Simulation summary

* bare Ru(0001) versus amorphous HfO2 with 6.7 OH per nm², initial uptake of trichloro(cyclopentadienyl)hafnium after the inhibitor (dimethylamino)trimethylsilane (100 Pa; a full layer wherever it stays), precursor at 10 Pa: transition-state theory on rev-vdW-DF2//r2SCAN+rVV10 (no better than guessing on published processes) (remark: this method missed its lab check on sticking probabilities; first steps on ideal surfaces, not a film's selectivity; one patch of a glass that a learned potential made; the limits are for a further step that takes 1 s or no time; this approach missed its lab check on selectivity; uptake on HfO2 is rough; uptake on Ru(0001) is rough) lower limit of log10 r_uptake(Ru(0001)) − log10 r_uptake(HfO₂) at 250 °C -2.0, upper bound of log_10(r_Ru(0001)/r_HfO₂), r = uptake rate, at 250 °C 0.6
* melt-quenched amorphous InGaZnO₄ (quench rate 270 K/ps), Ga atom (bonded to 5 O; to 4 O without the defect; 2.55 Å from the defect) at interstitial H (charge -1; as a hydroxyl; nearest metals Ga at 2.6 Å, Zn at 2.6 Å, Ga at 2.7 Å, Zn at 2.7 Å and In at 3.0 Å): LAK on r2SCAN geometries (remark: such values missed their lab check; a learned potential made the glass; it may ionize in a larger cell; metals trap two of the electrons, and in HSE06 such forms are almost never as stable as charge +1; includes a lasting rearrangement of the glass; the sign means little, as η is near 1) quadrupole interaction constant C_Q of the ⁷¹Ga nucleus 11.5 MHz
* Ru(0001) (clean surface), O atom (in Cl3MoO; bonded to Mo, and to Ru of the surface) of the adsorbed product of the step MoOCl4 → MoOCl3* + Cl*, surface concentration Γ = 0.99 nm⁻²: RPBE ΔSCF on r2SCAN+rVV10 geometries (remark: its lab check passed, but had no case like this; the product may have lower forms) O 1s core-level binding energy relative to E_F (calibrated against one experimental peak) 529.96 eV
* loss of one Cl atom from adsorbed AlCl₂ to the W(110) surface, leaving AlCl* and Cl*: optB88-vdW//rev-vdW-DF2 (remark: this method puts whole depositions too far uphill; a pose with a barely broken bond is lower) Δ_rE for separately adsorbed species -0.59 eV
* dipalladium silicide(202̄1) (space group No. 189), outer planes as cut: Pd/Pd2Si/Si/Pd at depths of 0.0/0.1/0.4/0.5 Å: rev-vdW-DF2 (remark: not checked against measurements) E_vac − E_F 4.93 eV; vs observed: Pd2Si (P-62m): work function 5.1 eV
* reaction Mo(PhEt)2* + O* → Mo(cyclo[C(CHCH3)CHCHCHCHCH])(PhEt)* + OH* on Mo(110), PhEt: ethylbenzene: rev-vdW-DF2 (remark: this method missed its lab check) activation energy E_a (reference: reactants adsorbed separately) 1.31 eV
* non-crystalline In–Ga–Zn oxide with [In]:[Ga]:[Zn] = 3:1:2, Zn atom (bonded to 4 O; 3.47 Å from the defect) at an O vacancy holding one H (charge +1; as H on metal; the missing O was bonded to 2 In and 2 Zn; nearest metals Zn at 1.8 Å, In at 2.1 Å, In at 2.5 Å, Zn at 2.6 Å and In at 3.1 Å): DFT (r2SCAN) (remark: such values missed their lab check; a learned potential made the glass) electric quadrupole interaction constant C_Q(⁶⁷Zn) 23.7 MHz, η (EFG) 0.85
* non-crystalline SiBCN with 8 atom % H (represented by Si₂₈B₂₄N₅₄C₈H₁₀), reaction Si-C + NH3 → Si-NH2 + H-C of one molecule with one Si-C bond, for one 1.93 Å Si–C bond selected for low transition-state energy, attacked Si coordinated by 3 N and 1 C, leaving C by 2 B and 2 Si, at 95°, 112° and 129° to the breaking bond: r2SCAN+rVV10 (remark: not checked against measurements; the glass is a bond-switching model; this glass's gap and easiest reactions may be those of defects) energy of the molecular precursor state relative to the gas-phase molecule plus the empty glass -0.83 eV
* monoclinic hafnium(IV) oxide (space group No. 14), Te on the O site, 4-coordinate O site, mean O–Hf bond length 2.20 Å, spin-only moments 0 μB (charge +6) and 1 μB (charge +5): HISS (remark: it has rearranged away from the named sites; one charge is never the lowest (negative U); an unsure charge correction) mass-weighted atomic displacement between the relaxed +6 and +5 charge states 6.84 amu^½ Å, maximum displacement of any atom between the q = +6 and q = +5 geometries 1.06 Å
* non-crystalline Ta₂O₅ with 4.7 surface OH groups per square nanometer, reaction [C4H12NSi]* + Ru(tmm)(CO)3 → [C4H12NSi]Ru(tmm)(CO)2* + CO (Ru(tmm)(CO)3 = tricarbonyl(trimethylenemethane)ruthenium) at a full inhibitor layer of bis(dimethylamino)dimethylsilane (bound by SiMe2(NMe2)2 + H* → SiC4H12N* + C2H7N; 3.1 per nm²), 1.27 nm² surface unit cell, gas-phase pressure of 10 Pa: transition-state theory on rev-vdW-DF2//r2SCAN+rVV10 (remark: not checked against measurements; an unconfirmed saddle; one patch of a glass that a learned potential made; the slab has a lower form; with estimated vibrations) log10 of the net rate per site in s⁻¹ at 150 °C, for this reaction in the absence of competing ones -18.5, log10 of the net rate per site in s⁻¹ at 250 °C, for this reaction in the absence of competing ones -15.1, log10 of the net rate per site in s⁻¹ at 350 °C, for this reaction in the absence of competing ones -12.8
* gaseous Cr(acac)2, name: bis(acetylacetonato)chromium: binary-encounter-Bethe (BEB) theory on Hartree-Fock orbitals with an ωB97M-V threshold (remark: not checked against measurements; Hartree-Fock's electronic state may differ from DFT's) electron-impact ionisation rate coefficient for Maxwellian electrons at kT = 2 eV 7.5e-16 m³/s, electron-impact ionisation rate coefficient for Maxwellian electrons at kT = 3 eV 5.3e-15 m³/s, electron-impact ionisation rate coefficient for Maxwellian electrons at kT = 5 eV 3.4e-14 m³/s, electron-impact ionisation rate coefficient for Maxwellian electrons at kT = 10 eV 1.9e-13 m³/s
* 3C polytype of SiC (F-43m) with phosphorus substituting for 3.12% of the carbon at a dopant density of 1.5×10²¹ cm⁻³, neutral dopants in a periodic supercell, undoped r2SCAN lattice parameters, without SOC: HSE06 on r2SCAN geometries (remark: this method missed its lab check) theoretical doping-induced band gap change between the host-like band edges -0.139 eV
* BH₂⁻ + F dissociation channel of electron attachment to an isolated BH₂F molecule: r2SCAN-D4//ωB97X-D3(BJ) (remark: not checked against measurements; a ground state's spin is unsure) thermodynamic threshold (T = 0 K) 6.63 eV
* tungsten silicide, [33̄1] step on the (110) surface, C11b structure, unreconstructed, one layer high, from the vicinal (2 1 -3) surface with terraces 3.4 Å wide: DFT (PBEsol) step relaxation energy per period (unrelaxed minus relaxed) 217 meV, additional missing neighbours per period along the step compared with the terraces (within 3.13 Å) 6, translational period parallel to the ledge 7.84 Å, step height h 2.27 Å
* gas-phase reaction Ir(MeCp)(chd) + HF → IrF(chd) + MeCpH, chd: 1,3-cyclohexadiene: transition-state theory on ωB97M-V//PBE0-D3(BJ) (remark: not checked against measurements; the saddle lies below the separated products; the barrier from the reactants' complex may be much higher) lg(k′/s⁻¹) at 200 °C and 100 Pa coreactant partial pressure, pseudo-first-order -12.5, lg(k′/s⁻¹) at 300 °C and 100 Pa coreactant partial pressure, pseudo-first-order -9.9, lg(k′/s⁻¹) at 400 °C and 100 Pa coreactant partial pressure, pseudo-first-order -8.0
* reaction Pt(acac)* + H* → Pt* + Hacac* on Pt(111), Hacac: acetylacetone (enol), acac: acetylacetonate: optB88-vdW//rev-vdW-DF2 (remark: this method puts whole depositions too far uphill) Δ_rE for separately adsorbed species 0.36 eV
* an O vacancy near the interface of amorphous SiO2 on amorphous InGaZnO4 (model 2), 0.5 Å into the amorphous InGaZnO4 from interface 2, total charge +2, reaction: H in the O vacancy + H on a nearby anion → the vacancy + H2: HISS (remark: one path at one site in one model; an end point may not be fully relaxed; more than one step, with one saddle converged; the path dips below its end; not checked against measurements) reverse energy barrier 2.52 eV
* the reaction tmeda* → CH3N(CH3)CH2CHN(CH3)CH3* + H* on Al/Co-terminated CoAl(110), tmeda: tetramethylethylenediamine: harmonic transition-state theory on optB88-vdW//rev-vdW-DF2 (remark: the same calculation in rev-vdW-DF2 missed its lab check on barriers; the barrier may be too low, as DFT didn't follow the whole path) log10 of the forward rate constant in s⁻¹ at 200 °C 6.9, log10 of the forward rate constant in s⁻¹ at 300 °C 8.0, log10 of the forward rate constant in s⁻¹ at 400 °C 8.8, lg(k_rev/s⁻¹) at 300 °C, site-normalised, unit coverages 3.4, log10 of the reactive sticking probability at 300 °C 0.0
* Si–O bond cleavage in Si(OSiH₃)₂F-OSiH₃ (SiO₂ cluster model) by HF with HCl in aqueous solution, associative reaction path, 1 M etchant as a preformed complex, 3 added explicit waters: PBE0-D3(BJ)/SMD//B3LYP-D4 (remark: this method missed its lab check; in ωB97M-V/SMD it lies below a neighboring minimum, so is no barrier from that side) Gibbs free energy of TS3 (Si-O bond cleavage) relative to the separated reactants at 25 °C 53.6 kJ mol⁻¹
* silicon carbodiimide nitride (space group No. 41), F on the N site, site 8b, first coordination shell 1 × C, average site–C distance 1.21 Å: DFT (r2SCAN) r_min(F–Si), charge state q = 0 1.58 Å, off-centre displacement of the F atom at charge 0 0.34 Å
* amorphous In-Ga-Zn oxide (In:Ga:Zn = 1:2:1), O atom (neighbours Ga at 1.82 Å (which has 4 O), Ga at 1.84 Å (5 O), Zn at 2.05 Å (5 O)), defect-free, quenched sample 3, 1 eV broadening, energy scale calibrated to ZnO's measured peak: r2SCAN with a full core hole (remark: not checked against measurements; a learned potential made the glass) X-ray absorption cross-section σ at O K-edge peak 1 of 2 1.19 Mb, O K-edge absorption cross section at the 2nd of 2 peaks 0.86 Mb
* monoclinic ZrO2 (space group P21/c), interstitial Zr, charge +1, spin 1/2, about C1 symmetry, nucleus: O with 4 Zr at 2.13 to 2.26 Å, 4.7 Å from the atom with the most spin: r2SCAN on HSE06 geometries ¹⁷O quadrupole coupling constant -0.65 MHz, Voronoi spin population of the atom 0.016 electrons
* non-crystalline In–Ga–Zn oxide with [In]:[Ga]:[Zn] = 1:3:6, O atom (bonded to 1 Ga and 2 Zn at 1.82 to 1.94 Å), pristine, quenched model 4: LAK on r2SCAN geometries (remark: such values missed their lab check; a learned potential made the glass) C_Q(¹⁷O) 4.39 MHz
* bare Cu(111) slab, HfCl4 adsorbed on a full inhibitor layer of methanethiol (bound by MeSH → CH3S* + ½ H2; 6.1 per nm²), 1.48 nm² surface unit cell, gas-phase pressure of 10 Pa: transition-state theory on optB88-vdW//r2SCAN+rVV10 (remark: not checked against measurements; the inhibitors move aside, over an unknown barrier; with estimated vibrations) log10 θ_mol,eq (fractional, non-reactive) at 250 °C -4.7